Computed values

MnGa$_4$ in Im$\bar{3}$m, Ag$_\text{Ga}$ center, 1 in 32 by DFT-PBEsol → lattice parameter a 5.525 Å, mean distance between the dopant and its 2 nearest neighbours 2.555 Å, lattice volume change on a per-atom basis 0.445 %
CdHgZn$_2$Te$_4$ in Pm by DFT-PBEsol → lattice parameter a 7.326 Å, cell parameter along the b axis 4.431 Å, length of lattice vector c 7.661 Å, crystal density 6.371 g/cm³, avg. NN distance r$_{NN}$ 2.681 Å, conventional-cell β 90.00 °
Ga$_4$Al$_4$As$_7$Sb in Cm by DFT-r2SCAN → lattice parameter a 26.56 Å, cell parameter along the b axis 4.057 Å, length of lattice vector c 7.017 Å
Au$_4$Ga$_3$Sn$_3$ in P3m1 by DFT-r2SCAN → lattice parameter a 4.369 Å, length of lattice vector c 13.00 Å